{"formula": "IrV6Ge", "sg": "Pm-3", "xc": "rVV10", "E_f [eV per atom]": -0.35}